DFT results

- TiIrO₄ (space group P2₁/c, monoclinic): MACE-MPA-0 (machine-learned potential) K_0 248 GPa
- NbMoS₂Se₂ (space group P3m1, trigonal), W on the Mo site (WMo), 1 of 4 replaced: GGA-PBE (remark: doubtful: it includes the strain energy of another functional's geometry) substitution energy E_sub 0.24 eV
- Ga₃AsSb₂ (space group Cm, monoclinic), Zn on the Ga site (ZnGa) (next to 2 As and 2 Sb), 1 of 15 replaced: PBEsol+D3 (remark: doubtful: it includes the strain energy of another functional's geometry) substitution energy E_sub 0.36 eV
- Rb2Cd8As3P3 (space group P2/m): GGA-PBE average distance between As and its 4 nearest neighbours 2.743 Å, average distance between P and its 4 nearest neighbours 2.670 Å
- HfNb2TiO8 (space group Pmmm): MACE-MPA-0 (machine-learned potential) V/N 12.1 Å^3/atom
- AlBN₂ (space group Pmn2₁, orthorhombic): PET-MAD-S 1.6+D3(BJ) (machine-learned potential) V/N 7.9 Å^3/atom
- Ba₆HfTiO₁₀ (space group I4̄2m, tetragonal): GGA-PBE V/N 18.9 Å^3/atom
- PtSe₂, sheet: HSE ionization energy 6.23 eV
- Sc₂Hf₅ZrN₂ (space group Amm2, orthorhombic): GGA-PBEsol (remark: doubtful: the average over energy may be far from the value at the Fermi level itself, and can even change the other way) density of states within about 0.4 eV of the Fermi energy 0.658 states/eV per atom
- CdIn₂O₄ (space group I4₁/amd, tetragonal), N on the O site (NO), 1 of 16 replaced: GGA-PBEsol total magnetic moment per cell 0.999 μB, maximum spin magnetic moment on a single atom 0.412 μB
- OsCoSb₄ (space group P2/m, monoclinic): LDA a-axis length 5.741 Å, b-axis lattice constant 3.243 Å, c 6.490 Å, density 10.12 g/cc, mean nearest-neighbour distance 2.523 Å, interaxial angle β in the conventional cell 90.31 degrees
- LiAg2Ge (space group Fm-3m), (110) surface, 9.1 Å film: GGA-PBE mean nearest-neighbour distance 2.736 Å, separation of the film's two opposite outermost atomic planes 7.075 Å, separation of the closest pair of atoms 2.704 Å
- V₄GaS₈ (space group F4̄3m, cubic), (0 0 1) slab, thickness t = 14.4 Å: r²SCAN (remark: doubtful) work function 5.24 eV
- BiSbSTe₂ (space group C2/m, monoclinic), (0 1 0) slab, thickness t = 8.4 Å: GGA-PBEsol electron affinity (EA) 4.10 eV
- ordered Sn₀.₅Ge₀.₅Se (space group Cmc2₁, orthorhombic): GGA-PBE calculated lowest direct band-gap energy E_dir 0.395 eV
- SrZnAlSi₂ (space group P3m1, trigonal), (112̄0) slab, thickness t = 4.2 Å: SevenNet-l3i5 (machine-learned potential) specific surface energy 0.81 J/m²